DFT results

According to rVV10, tetradymite-type Bi2Te2Se (R-3m) (+0.75% uniaxial strain along [1-100]) has a volume of 34.1 Å^3/atom.